Calculated properties

We ran r2SCAN on Zn<sub>3</sub>Pd<sub>5</sub> (space group Cmmm) and found that its density of states N(E) averaged over approximately E<sub>F</sub> ± 0.4 eV is 0.360 states/eV per atom. When Zn<sub>Cu</sub> (8-fold site) in CuFeSb (space group R3m) (site fraction 1/8) is calculated with WC, the density of states N(E) averaged over approximately E<sub>F</sub> ± 0.4 eV is 0.637 states/eV per atom, the spin polarization P close to the Fermi level is -16.48 %, the total spin magnetic moment of the cell is 16.96 μB and the maximum local spin moment is 2.562 μB. When Ag<sub>Zn</sub> in TiNbZn<sub>4</sub> (space group F-43m) (site fraction 1/16) is calculated with optB88-vdW, the density of states N(E) averaged over approximately E<sub>F</sub> ± 0.4 eV is 1.018 states/eV per atom. When Ca<sub>4</sub>Ag<sub>3</sub>Ge (space group R-3m) is calculated with HSE06, the density of states N(E) averaged over approximately E<sub>F</sub> ± 0.4 eV is 0.365 states/eV per atom.